Simulation summary

With r2SCAN+rVV10, we obtain for ordered Sr0.25Ca0.75Te (space group Cmmm) an energy of formation of -1.9 eV/atom.
With r2SCAN, we obtain for RbPd(SO4)2 (space group P-1) an energy of formation of -1.3 eV/atom.